Computed values

## CoPtCu2 [Pmmm]
EAM (force field) results
remark: without LO-TO splitting
highest zone-center phonon: 282 cm-1

## monoclinic Ni4GeSi3 [Pm]
GFN1-xTB (tight binding) results
remark: doubtful: it relaxed to a cell whose proportions differ from the given one's by over 8%; without LO-TO splitting
highest zone-center phonon: 296 cm-1